| Formula | Space group | System | Theory | Remark | Result |
|---|---|---|---|---|---|
| Ta₂CoAl₃ | R3̄m | uniaxial strain ε = -0.5% along [112̄0] | r2SCAN meta-GGA | - | density of states within about 0.2 eV of the Fermi level 0.743 states/eV per atom; energy relative to the unstrained cell 0.331 meV/atom; uniaxial stress, positive in tension -1.487 GPa |
| RbMgInF₄ | I4mm | - | HSE12 | - | calculated smallest direct gap 4.433 eV |
| Ti₃MoSi₂ | Fmm2 | uniaxial strain ε = -1% along [010] | DFT-LDA | - | volume 14.3 Å³ per atom |
| Al2In2PAsSb2 | Fmm2 | +2% uniaxial strain along [100] | r2SCAN meta-GGA | without LO-TO splitting | top optical phonon 347 cm⁻¹ |